Relaxed structures from a DFT study of Ga on Si's site next to Se on Si's site in Si (Fd-3m)

They can include metastable forms and reference structures, such as a clean host or a free molecule. Learned potentials proposed many of the starting structures, and made any amorphous part.

A periodic cell (GaSeSi254, charge +1), relaxed in HSE06:
256
Lattice="-10.8781 10.8781 10.8781 10.8781 -10.8781 10.8781 10.8781 10.8781 -10.8781" pbc="T T T"
Si 9.518 9.519 -9.519
Si 10.881 8.162 -8.16
Si 8.159 10.876 -8.158
Si 9.526 6.808 -6.798
Si 6.8 9.518 -6.797
Si 5.44 5.443 -5.435
Si 10.878 5.439 -5.44
Si 8.162 8.159 -5.435
Si 13.596 8.157 -5.447
Si 8.158 13.596 -5.439
Si 4.079 4.092 -4.066
Si 9.521 4.082 -4.076
Si 6.8 6.802 -4.077
Si 12.239 6.8 -4.084
Si 4.078 9.518 -4.079
Si 9.52 9.523 -4.076
Si 6.79 12.239 -4.087
Si 5.439 2.723 -2.715
Si 10.878 2.718 -2.719
Si 2.72 5.448 -2.711
Si 8.158 5.44 -2.719
Si 13.588 5.428 -2.73
Si 5.438 8.16 -2.718
Si 10.88 8.151 -2.717
Si 2.721 10.879 -2.72
Si 8.145 10.879 -2.729
Si 5.438 13.601 -2.723
Si 2.718 16.307 -2.706
Si 4.08 1.361 -1.358
Si 9.526 1.36 -1.351
Si 1.361 4.077 -1.362
Si 6.8 4.082 -1.356
Si 12.239 4.075 -1.358
Si 17.685 4.069 -1.368
Si 4.079 6.804 -1.354
Si 9.514 6.802 -1.356
Si 1.364 9.517 -1.361
Si 6.795 9.52 -1.36
Si 4.079 12.24 -1.361
Si 9.496 12.242 -1.379
Si 1.359 14.949 -1.351
Si 4.077 17.676 -1.356
Si 1.358 20.396 -1.358
Si 13.543 8.08 -0.078
Si -0.001 0 0
Si 5.439 0.002 0.001
Si 10.881 -0.002 0.004
Si 16.313 -0.002 0.004
Si 2.719 2.72 0
Si 8.162 2.723 0.001
Si 13.596 2.712 -0.002
Si 19.039 2.714 0
Si 0.005 5.436 0
Si 5.438 5.44 0.001
Si 10.88 5.441 -0.007
Si 16.319 5.415 -0.002
Si 2.722 8.162 0.004
Si 8.154 8.161 0.003
Si 0.007 10.879 -0.002
Si 5.438 10.88 0
Si 10.844 10.895 -0.009
Si 2.721 13.594 0.004
Si 2.717 19.036 0.001
Si 4.076 -1.357 1.359
Si 9.518 -1.36 1.36
Si 14.955 -1.361 1.362
Si 1.358 1.361 1.358
Si 6.8 1.362 1.36
Si 12.238 1.356 1.363
Si 17.678 1.356 1.359
Si -1.356 4.075 1.356
Si 4.078 4.079 1.359
Si 9.52 4.083 1.365
Si 14.957 4.065 1.36
Si 1.363 6.798 1.359
Si 6.795 6.798 1.362
Si 12.223 6.793 1.395
Si -1.346 9.518 1.36
Si 4.08 9.521 1.362
Si 9.511 9.52 1.362
Si 1.363 12.237 1.363
Si 6.797 12.239 1.359
Si -1.363 14.956 1.365
Si 4.079 14.957 1.36
Si 1.357 17.675 1.36
Si 5.435 -2.716 2.717
Si 10.877 -2.72 2.72
Si 16.317 -2.719 2.722
Si 2.718 0.002 2.717
Si 8.159 0 2.718
Si 13.596 -0.003 2.721
Si 0.001 2.718 2.721
Si 5.435 2.716 2.718
Si 10.877 2.717 2.72
Si 16.318 2.712 2.721
Si -2.709 5.428 2.729
Si 2.721 5.438 2.72
Si 8.145 5.429 2.721
Si 13.597 5.42 2.72
Si 10.844 8.149 2.737
Si 0.007 8.157 2.721
Si 5.438 8.158 2.722
Si -2.701 10.878 2.72
Si 2.722 10.88 2.721
Si 8.154 10.881 2.723
Si 0.002 13.598 2.72
Si 5.439 13.598 2.72
Si -2.71 16.331 2.721
Si 2.719 16.317 2.718
Si 14.958 -4.078 4.081
Si 1.36 -1.356 4.076
Si 6.8 -1.361 4.075
Si 12.237 -1.362 4.08
Si -1.362 1.36 4.078
Si 4.076 1.359 4.076
Si 9.516 1.358 4.08
Si 14.954 1.356 4.079
Si 1.359 4.081 4.078
Si 6.79 4.071 4.08
Si 12.23 4.073 4.087
Si 17.675 4.075 4.078
Si -1.356 6.8 4.078
Si 4.079 6.797 4.081
Si 9.496 6.78 4.084
Si 14.922 6.793 4.094
Si 1.363 9.522 4.079
Si 6.797 9.517 4.081
Si 12.196 9.457 4.121
Si -4.074 9.553 4.094
Si -1.354 12.246 4.087
Si 4.081 12.239 4.08
Si -4.061 14.979 4.084
Si 1.361 14.959 4.08
Si 8.161 -2.72 5.434
Si 13.597 -2.72 5.44
Si -0.001 0 5.437
Si 5.44 0.001 5.432
Si 10.879 0.001 5.438
Si 16.313 -0.002 5.436
Si 2.719 2.72 5.437
Si 8.158 2.72 5.438
Si 13.597 2.717 5.44
Si -5.432 5.441 5.438
Si 0.001 5.439 5.439
Si 5.438 5.435 5.443
Si 10.873 5.437 5.444
Si -2.722 8.151 5.438
Si 2.721 8.162 5.436
Si 8.154 8.158 5.443
Si 0.002 10.878 5.44
Si 5.439 10.878 5.44
Si -2.718 13.602 5.444
Si 2.718 13.596 5.438
Si 5.439 16.314 5.434
Si 13.58 8.149 5.473
Si -5.43 10.895 5.473
Si 10.865 10.867 5.452
Si 6.807 -4.088 6.789
Si 12.239 -4.082 6.797
Si 4.079 -1.36 6.785
Si 9.523 -1.364 6.794
Si 1.352 1.367 6.793
Si 6.797 1.358 6.794
Si 12.237 1.358 6.801
Si -1.363 4.082 6.796
Si 4.074 4.078 6.802
Si 9.515 4.076 6.802
Si 14.952 4.083 6.797
Si -4.083 6.802 6.804
Si 1.359 6.808 6.791
Si 6.795 6.798 6.802
Si 12.233 6.779 6.821
Si -6.801 9.52 6.806
Si -1.364 9.523 6.797
Si 4.079 9.519 6.799
Si 9.505 9.518 6.812
Si -4.061 12.242 6.82
Si 1.361 12.238 6.801
Si 6.801 12.236 6.797
Si 4.083 14.953 6.794
Si 5.441 -2.722 8.135
Si 2.719 0 8.14
Si 8.169 0.009 8.148
Si 2.718 5.453 8.149
Si 8.163 -5.444 8.154
Si 10.883 -2.719 8.156
Si -0.005 2.724 8.157
Si 5.446 2.718 8.161
Si 10.879 2.72 8.159
Si -2.721 5.44 8.159
Si 8.157 5.44 8.16
Si -5.442 8.161 8.164
Si -0.004 8.159 8.155
Si 5.437 8.16 8.16
Si 10.874 8.158 8.163
Si -8.162 10.881 8.162
Si -2.71 10.879 8.172
Si 2.719 10.876 8.158
Si 8.15 10.877 8.167
Si 5.438 13.592 8.156
Si 4.108 -4.107 9.491
Si 9.528 -4.088 9.51
Si 6.826 -1.389 9.491
Si 1.345 -1.325 9.513
Si 4.044 1.374 9.512
Si 9.522 1.358 9.52
Si -4.084 4.082 9.517
Si 1.355 4.101 9.499
Si 6.795 4.084 9.522
Si -1.363 6.802 9.517
Si 4.077 6.802 9.518
Si 9.515 6.798 9.522
Si -4.079 9.52 9.522
Si 1.357 9.518 9.517
Si 6.793 9.518 9.524
Si 4.08 12.234 9.517
Si 5.518 0.054 10.799
Si 8.182 -2.722 10.876
Si -2.724 2.723 10.878
Si 8.156 2.718 10.871
Si 2.702 2.753 10.869
Si -5.441 5.44 10.879
Si -0.004 5.443 10.877
Si 5.436 5.444 10.881
Si 10.874 5.435 10.879
Si -2.721 8.16 10.879
Si 2.717 8.159 10.878
Si 8.157 8.159 10.88
Si 6.826 -4.107 12.209
Se 4.118 -1.398 12.199
Si 1.317 1.401 12.177
Si -1.373 4.092 12.237
Si 4.077 4.086 12.24
Si -4.085 6.804 12.238
Si 1.358 6.8 12.237
Si 6.799 6.802 12.24
Si 6.804 1.374 12.273
Si -0.013 2.732 13.587
Si 5.448 2.753 13.615
Si -2.728 5.448 13.597
Si 2.716 5.443 13.601
Si 5.517 -2.799 13.652
Ga 2.583 0.136 13.734
Si -1.354 1.357 14.955
Si 4.14 1.402 15
Si -4.077 4.077 14.956
Si 1.362 4.073 14.955
Si -6.798 6.798 14.954
Si -1.358 6.796 14.956
Si -2.716 2.716 16.314
Si 2.73 2.732 16.33
Si 0.003 5.435 16.314
Si 1.362 1.357 17.671
Si -1.356 4.075 17.673
Si 0.003 2.716 19.033
Si -1.358 1.358 20.394

A periodic cell (GaSeSi254, net moment 1 μB), relaxed in HSE06:
256
Lattice="-10.8781 10.8781 10.8781 10.8781 -10.8781 10.8781 10.8781 10.8781 -10.8781" pbc="T T T"
Si 10.876 10.877 -10.877
Si 9.518 9.517 -9.517
Si 10.889 8.164 -8.164
Si 8.159 10.879 -8.158
Si 9.525 6.804 -6.804
Si 6.8 9.518 -6.799
Si 10.881 5.442 -5.442
Si 16.317 5.431 -5.431
Si 8.162 8.159 -5.441
Si 5.439 10.877 -5.439
Si 10.869 10.878 -5.431
Si 8.155 13.599 -5.437
Si 9.52 4.081 -4.081
Si 14.959 4.074 -4.074
Si 6.8 6.801 -4.081
Si 12.243 6.804 -4.087
Si 4.079 9.518 -4.079
Si 9.512 9.52 -4.074
Si 6.797 12.237 -4.078
Si 5.451 2.741 -2.741
Si 10.881 2.723 -2.723
Si 16.317 2.716 -2.716
Si 2.72 5.441 -2.717
Si 8.161 5.442 -2.723
Si 13.598 5.441 -2.723
Si 5.44 8.16 -2.72
Si 10.88 8.159 -2.723
Si 2.721 10.878 -2.718
Si 8.155 10.878 -2.716
Si 5.438 13.596 -2.72
Si 3.983 1.453 -1.453
Si 9.526 1.36 -1.36
Si 14.958 1.357 -1.358
Si 20.395 1.358 -1.358
Si 6.799 4.087 -1.36
Si 12.24 4.081 -1.361
Si 17.676 4.078 -1.359
Si 4.079 6.802 -1.36
Si 9.52 6.801 -1.361
Si 1.364 9.519 -1.355
Si 6.796 9.52 -1.358
Si 4.079 12.238 -1.359
Si 9.517 12.237 -1.359
Si 6.796 14.956 -1.358
Si 4.062 17.648 -1.374
Se 5.497 0.058 -0.058
Si 2.69 19.008 -0.059
Si 10.883 -0.002 0.002
Si 16.318 -0.001 0.001
Si 2.696 2.732 0.026
Si 8.179 2.74 -0.012
Si 13.598 2.72 -0.002
Si 5.437 5.444 0.002
Si 10.883 5.444 -0.003
Si 2.72 8.16 0.003
Si 8.158 8.16 -0.002
Si 0 10.879 0.001
Si 5.437 10.879 0.001
Si 2.718 13.598 -0.001
Si 5.438 16.316 0.001
Si 1.356 17.673 1.343
Si 9.528 -1.364 1.364
Si 14.959 -1.36 1.36
Si 1.331 1.374 1.377
Si 12.241 1.36 1.36
Si 17.677 1.359 1.36
Si 4.075 4.089 1.364
Si 9.527 4.088 1.365
Si 14.957 4.078 1.359
Si 1.357 6.801 1.361
Si 6.798 6.802 1.36
Si 12.24 6.801 1.359
Si -1.361 9.519 1.359
Si 4.078 9.52 1.36
Si 9.517 9.518 1.359
Si 1.359 12.239 1.36
Si 6.797 12.238 1.36
Si 4.078 14.957 1.361
Ga 3.98 -1.458 1.458
Si 6.891 1.453 1.455
Si 5.498 -2.748 2.748
Si 10.883 -2.726 2.725
Si 16.319 -2.719 2.719
Si 8.17 -0.026 2.742
Si 13.598 -0.004 2.718
Si 2.69 0.059 2.748
Si -0.021 2.739 2.722
Si 5.412 2.732 2.742
Si 10.879 2.717 2.718
Si 16.317 2.718 2.718
Si 2.713 5.445 2.725
Si 8.156 5.441 2.718
Si 13.596 5.437 2.718
Si -0.002 8.16 2.72
Si 5.435 8.16 2.718
Si 10.876 8.158 2.718
Si -2.72 10.88 2.718
Si 2.72 10.88 2.719
Si 8.156 10.878 2.718
Si 0.001 13.601 2.719
Si 5.439 13.598 2.72
Si -2.716 16.319 2.719
Si 2.724 16.328 2.714
Si 4.096 -4.083 4.083
Si 9.521 -4.084 4.083
Si 14.957 -4.077 4.077
Si 6.812 -1.377 4.108
Si 12.24 -1.361 4.081
Si 1.356 -1.343 4.083
Si -1.363 1.362 4.083
Si 4.062 1.374 4.108
Si 9.522 1.361 4.082
Si 14.958 1.355 4.075
Si 1.355 4.082 4.083
Si 6.8 4.083 4.082
Si 12.237 4.077 4.078
Si 17.675 4.078 4.077
Si -1.362 6.8 4.079
Si 4.078 6.801 4.081
Si 9.516 6.799 4.078
Si 14.956 6.797 4.077
Si 1.362 9.518 4.077
Si 6.793 9.519 4.075
Si 12.235 9.517 4.077
Si -1.358 12.239 4.077
Si 4.079 12.239 4.08
Si 9.517 12.236 4.077
Si -4.078 14.959 4.077
Si 1.364 14.964 4.074
Si 10.881 -5.442 5.442
Si 16.319 -5.434 5.434
Si 2.724 -2.715 5.428
Si 13.599 -2.72 5.441
Si 5.438 -0.001 5.44
Si 10.882 -0.003 5.443
Si 8.155 2.716 5.438
Si 13.597 2.711 5.431
Si -0.004 5.443 5.442
Si 5.436 5.443 5.443
Si 10.874 5.436 5.435
Si 16.314 5.434 5.434
Si -2.722 8.16 5.437
Si 2.718 8.16 5.441
Si 8.149 8.158 5.431
Si 13.591 8.153 5.434
Si 0.005 10.881 5.434
Si 5.438 10.879 5.439
Si 10.873 10.875 5.434
Si -2.717 13.601 5.436
Si 2.719 13.601 5.437
Si 8.159 13.595 5.441
Si 8.177 -2.722 5.459
Si 2.716 2.739 5.459
Si 9.519 -6.801 6.801
Si 14.952 -6.79 6.79
Si 6.801 -4.083 6.802
Si 12.239 -4.08 6.801
Si 4.078 -1.361 6.799
Si 9.53 -1.361 6.812
Si 1.356 1.362 6.802
Si 6.796 1.358 6.8
Si 12.239 1.358 6.8
Si -1.363 4.08 6.801
Si 4.078 4.091 6.812
Si 9.516 4.077 6.797
Si 14.956 4.066 6.786
Si -4.078 6.796 6.795
Si 1.359 6.8 6.801
Si 6.797 6.801 6.8
Si 12.233 6.794 6.796
Si -1.351 9.513 6.79
Si 4.079 9.519 6.799
Si 9.505 9.517 6.787
Si -4.08 12.238 6.791
Si 1.362 12.239 6.797
Si 6.798 12.236 6.8
Si 13.595 5.419 8.139
Si -5.466 8.136 8.146
Si 10.857 8.156 8.139
Si -2.699 10.89 8.137
Si 10.878 -8.162 8.162
Si 8.159 -5.441 8.161
Si 5.439 -2.72 8.158
Si 10.885 -2.72 8.167
Si 2.718 0 8.158
Si 8.158 -0.001 8.16
Si -0.002 2.721 8.162
Si 5.438 2.72 8.16
Si 10.876 2.716 8.157
Si -2.723 5.44 8.162
Si 2.719 5.447 8.167
Si 8.155 5.437 8.157
Si 0.001 8.16 8.161
Si 5.438 8.16 8.16
Si 2.72 10.88 8.158
Si 8.157 10.877 8.158
Si -3.986 9.422 9.425
Si 12.235 -6.795 9.517
Si 4.079 -4.08 9.517
Si 9.517 -4.077 9.52
Si 1.359 -1.36 9.517
Si 6.797 -1.36 9.518
Si 4.079 1.359 9.518
Si 9.517 1.358 9.519
Si 1.362 4.078 9.52
Si 6.797 4.078 9.519
Si 12.234 4.076 9.516
Si -1.356 6.796 9.517
Si 4.08 6.803 9.523
Si 9.515 6.795 9.516
Si 1.363 9.518 9.518
Si 6.799 9.518 9.519
Si 12.209 9.501 9.504
Si 8.157 -8.158 10.879
Si 5.438 -5.439 10.877
Si 10.873 -5.435 10.881
Si 2.72 -2.719 10.876
Si 8.156 -2.718 10.878
Si 0 -0.001 10.877
Si 5.437 -0.001 10.877
Si -2.72 2.718 10.879
Si 2.721 2.718 10.878
Si 8.155 2.716 10.878
Si 0.004 5.434 10.881
Si 5.439 5.439 10.879
Si 10.869 5.431 10.878
Si -2.708 8.135 10.904
Si 2.72 8.16 10.882
Si 8.159 8.158 10.877
Si 9.505 -6.787 12.239
Si 6.793 -4.075 12.237
Si 4.078 -1.36 12.236
Si 1.364 1.355 12.237
Si 6.796 1.357 12.236
Si -1.348 4.066 12.239
Si 4.079 4.078 12.238
Si 9.512 4.074 12.236
Si 1.362 6.797 12.239
Si 6.8 6.798 12.238
Si -4.066 6.77 12.255
Si 8.149 -5.431 13.598
Si 5.435 -2.718 13.596
Si 2.72 -0.004 13.596
Si 0.007 2.711 13.598
Si 5.44 2.72 13.596
Si -2.701 5.419 13.6
Si 2.721 5.437 13.598
Si 6.798 -1.36 14.954
Si 4.079 1.36 14.954
Si -4.077 4.076 14.961
Si 1.361 4.077 14.957
Si 5.437 -0.002 16.312
Si 2.72 2.717 16.316
Si 4.075 -1.364 17.667
Si 1.357 1.361 17.673
Si 2.696 -0.026 19.025

A periodic cell (GaSeSi254, charge +1), relaxed in DD-r2SCAN (8.5% exact exchange):
256
Lattice="-10.8755 10.8755 10.8755 10.8755 -10.8755 10.8755 10.8755 10.8755 -10.8755" pbc="T T T"
Si 9.515 9.517 -9.516
Si 10.877 8.16 -8.158
Si 8.156 10.874 -8.156
Si 9.522 6.806 -6.796
Si 6.798 9.516 -6.795
Si 9.513 12.235 -6.798
Si 5.437 5.442 -5.434
Si 10.874 5.438 -5.439
Si 8.159 8.157 -5.434
Si 13.592 8.155 -5.445
Si 8.155 13.593 -5.437
Si 4.078 4.09 -4.066
Si 9.518 4.081 -4.075
Si 6.797 6.801 -4.076
Si 12.235 6.799 -4.083
Si 4.077 9.515 -4.078
Si 9.516 9.521 -4.075
Si 6.788 12.236 -4.085
Si 5.437 2.722 -2.714
Si 10.874 2.717 -2.718
Si 2.718 5.446 -2.711
Si 8.155 5.438 -2.718
Si 13.584 5.427 -2.729
Si 10.876 8.149 -2.717
Si 5.436 8.158 -2.717
Si 2.72 10.876 -2.719
Si 8.143 10.877 -2.728
Si 5.436 13.598 -2.722
Si 2.716 16.304 -2.706
Si 4.078 1.361 -1.358
Si 9.522 1.36 -1.351
Si 1.36 4.076 -1.362
Si 6.797 4.081 -1.356
Si 12.235 4.074 -1.357
Si 17.68 4.068 -1.367
Si 4.078 6.802 -1.354
Si 9.51 6.8 -1.356
Si 1.362 9.515 -1.36
Si 6.793 9.518 -1.36
Si 4.077 12.237 -1.361
Si 9.495 12.239 -1.377
Si 1.358 14.946 -1.351
Si 6.793 14.956 -1.36
Si 4.076 17.672 -1.356
Si 1.357 20.391 -1.358
Si 13.537 8.077 -0.079
Si -0.002 0 0
Si 5.437 0.002 0.001
Si 10.877 -0.002 0.004
Si 16.309 -0.002 0.004
Si 2.718 2.719 0
Si 8.159 2.722 0.001
Si 13.592 2.711 -0.001
Si 19.034 2.713 0.001
Si 0.004 5.435 0.001
Si 5.436 5.439 0.002
Si 10.876 5.439 -0.007
Si 16.314 5.415 -0.001
Si 2.72 8.16 0.004
Si 8.151 8.159 0.003
Si 0.006 10.877 -0.001
Si 5.436 10.878 0
Si 10.843 10.892 -0.008
Si 2.72 13.591 0.004
Si 2.716 19.032 0.001
Si 4.075 -1.357 1.358
Si 9.515 -1.36 1.36
Si 14.95 -1.361 1.362
Si 1.357 1.36 1.358
Si 6.798 1.361 1.36
Si 12.234 1.356 1.363
Si 17.673 1.355 1.359
Si -1.356 4.074 1.356
Si 4.077 4.078 1.359
Si 9.516 4.081 1.365
Si 14.952 4.064 1.36
Si 1.362 6.796 1.359
Si 6.793 6.797 1.361
Si 12.219 6.791 1.394
Si -1.347 9.516 1.36
Si 4.079 9.518 1.362
Si 9.508 9.518 1.362
Si 1.362 12.235 1.363
Si 6.795 12.236 1.359
Si -1.364 14.952 1.365
Si 4.078 14.954 1.36
Si 1.356 17.671 1.36
Si 5.433 -2.715 2.717
Si 10.874 -2.719 2.719
Si 16.312 -2.719 2.722
Si 2.716 0.001 2.717
Si 8.156 0 2.717
Si 13.592 -0.002 2.721
Si 0 2.717 2.721
Si 5.433 2.716 2.717
Si 10.874 2.717 2.719
Si 16.314 2.711 2.721
Si -2.709 5.427 2.728
Si 2.72 5.437 2.72
Si 8.143 5.429 2.721
Si 13.593 5.419 2.72
Si 10.843 8.148 2.736
Si 0.006 8.155 2.721
Si 5.436 8.156 2.722
Si -2.702 10.876 2.72
Si 2.72 10.877 2.721
Si 8.152 10.878 2.722
Si 0.001 13.595 2.719
Si 5.437 13.595 2.719
Si -2.711 16.326 2.721
Si 2.717 16.313 2.717
Si 14.953 -4.077 4.08
Si 1.359 -1.356 4.075
Si 6.797 -1.36 4.075
Si 12.233 -1.362 4.08
Si 4.074 1.359 4.075
Si 9.514 1.358 4.079
Si 14.95 1.356 4.078
Si 1.358 4.08 4.077
Si 6.788 4.071 4.079
Si 12.226 4.072 4.086
Si 17.67 4.074 4.078
Si -1.356 6.799 4.078
Si 4.077 6.795 4.081
Si 9.495 6.779 4.083
Si 14.919 6.791 4.093
Si 1.362 9.519 4.078
Si 6.795 9.515 4.08
Si 12.196 9.459 4.117
Si -4.073 9.55 4.093
Si -1.355 12.242 4.086
Si 4.079 12.236 4.08
Si -4.062 14.974 4.083
Si 1.36 14.955 4.079
Si 8.158 -2.719 5.433
Si 13.593 -2.719 5.439
Si -0.002 0 5.436
Si 5.438 0.001 5.431
Si 10.876 0.001 5.437
Si 16.309 -0.002 5.435
Si 2.718 2.719 5.436
Si 8.155 2.719 5.437
Si 13.594 2.717 5.439
Si -5.431 5.439 5.437
Si 0 5.438 5.438
Si 5.436 5.434 5.441
Si 10.87 5.436 5.443
Si -2.722 8.149 5.437
Si 2.72 8.16 5.435
Si 8.151 8.156 5.442
Si 0.001 10.875 5.439
Si 5.437 10.875 5.439
Si 10.863 10.865 5.45
Si -2.718 13.599 5.443
Si 2.716 13.593 5.437
Si 5.437 16.31 5.433
Si 13.577 8.148 5.469
Si -5.431 10.892 5.469
Si 6.804 -4.086 6.788
Si 12.236 -4.081 6.795
Si 4.077 -1.359 6.784
Si 9.519 -1.364 6.793
Si 1.351 1.367 6.792
Si 6.795 1.358 6.793
Si 12.234 1.358 6.799
Si -1.364 4.081 6.795
Si 4.072 4.077 6.801
Si 9.512 4.075 6.801
Si 14.948 4.081 6.796
Si -4.083 6.8 6.802
Si 1.358 6.806 6.79
Si 6.793 6.796 6.8
Si 12.23 6.779 6.818
Si -6.8 9.518 6.805
Si -1.364 9.521 6.796
Si 4.078 9.516 6.797
Si 9.503 9.516 6.81
Si -4.062 12.239 6.818
Si 1.36 12.235 6.799
Si 6.799 12.233 6.795
Si 4.082 14.949 6.793
Si 5.438 -2.721 8.134
Si 2.718 0 8.139
Si 8.166 0.009 8.146
Si 2.716 5.45 8.148
Si 8.16 -5.442 8.153
Si 10.88 -2.719 8.154
Si -0.006 2.723 8.155
Si 5.444 2.718 8.159
Si 10.876 2.719 8.157
Si -2.721 5.438 8.158
Si 8.155 5.438 8.158
Si -5.441 8.159 8.162
Si -0.004 8.157 8.153
Si 5.435 8.158 8.158
Si 10.871 8.156 8.161
Si -8.16 10.878 8.161
Si -2.711 10.877 8.17
Si 2.717 10.873 8.156
Si 8.148 10.875 8.165
Si 5.437 13.589 8.154
Si 4.105 -4.105 9.49
Si 9.525 -4.086 9.509
Si 6.823 -1.387 9.49
Si 1.344 -1.325 9.51
Si 4.043 1.374 9.51
Si 9.52 1.358 9.518
Si 1.354 4.098 9.499
Si 6.793 4.083 9.52
Si -1.363 6.801 9.515
Si 4.076 6.8 9.516
Si 9.513 6.796 9.52
Si -4.079 9.518 9.52
Si 1.356 9.516 9.515
Si 6.791 9.516 9.521
Si 4.078 12.231 9.515
Si 5.516 0.056 10.797
Si 8.178 -2.721 10.874
Si -2.724 2.722 10.875
Si 8.154 2.718 10.868
Si 2.701 2.75 10.868
Si -5.44 5.439 10.877
Si -0.005 5.442 10.875
Si 5.434 5.442 10.878
Si 10.871 5.434 10.876
Si -2.721 8.158 10.877
Si 2.716 8.157 10.876
Si 8.154 8.158 10.877
Si 6.823 -4.105 12.208
Se 4.112 -1.394 12.201
Si 1.32 1.397 12.179
Si -1.372 4.09 12.235
Si 4.075 4.085 12.237
Si -4.084 6.802 12.235
Si 1.357 6.798 12.235
Si 6.797 6.8 12.237
Si 6.802 1.374 12.269
Si -0.013 2.73 13.585
Si 5.445 2.75 13.612
Si -2.728 5.445 13.594
Si 2.715 5.441 13.598
Si 5.516 -2.798 13.651
Ga 2.581 0.137 13.732
Si -1.355 1.356 14.951
Si 4.134 1.398 14.992
Si -4.077 4.076 14.952
Si 1.361 4.072 14.951
Si -6.797 6.796 14.95
Si -1.358 6.795 14.952
Si -2.716 2.716 16.31
Si 2.728 2.731 16.325
Si 0.002 5.434 16.31
Si 1.361 1.356 17.667
Si -1.356 4.074 17.669
Si 0.002 2.716 19.029
Si -1.358 1.358 20.389
